Calculated properties

At the DFT (PBE) level, γ-Y₂Si₂O₇ (P2₁/c) shows a minimum pair distance r_min around Y sites of 2.256 angstrom.